crystal; system; functional; remark; result
substitutional O atom in the top layer of Rh(111); O relaxes off the site; rev-vdW-DF2; -; "z(O) − z(top atoms of clean surface) 1.13 Å; off-centre displacement of the oxygen atom 2.02 Å; closest oxygen–rhodium contact distance 1.89 Å; O Bader charge -0.69 e; largest shift in a host atom's position 0.08 Å"
O in place of one Si atom 5.1 Å below the Si-terminated C49-TiSi2(021) surface; axes a < c < b, O relaxes off the site; rev-vdW-DF2; the real surface would probably be partly covered by its own adatoms; "z(O) − z(top atoms of clean surface) -4.35 Å; off-centre displacement of the oxygen atom 0.98 Å; closest oxygen–silicon contact distance 1.82 Å; closest oxygen–titanium contact distance 2.05 Å; O Bader charge -1.55 e; largest shift in a host atom's position 0.28 Å"
TS for inward diffusion of O at Cu(100); 1.7 O atoms/nm², between its most stable site on the surface and that up to 2.15 Å deep; rev-vdW-DF2; -; "z(O) − z(top atoms of clean surface) -1.38 Å; closest oxygen–copper contact distance 1.96 Å; O Bader charge -1.05 e"
atomic O on the Al-terminated Al3Ti(110) surface; 1.4 O atoms/nm², most stable site; rev-vdW-DF2; -; "z(O) − z(top atoms of clean surface) 0.54 Å; closest oxygen–aluminum contact distance 1.79 Å; closest oxygen–titanium contact distance 2.13 Å; O Bader charge -1.59 e"